| Crystal | Space group | Functional | Formation energy [eV per atom] |
|---|---|---|---|
| cubic Ag4SnSr | F-43m | PET-OMat-S (machine-learned potential) | -0.25 |
| rhombohedral Al4CaCdGe2 | R-3m | BEEF-vdW | -0.07 |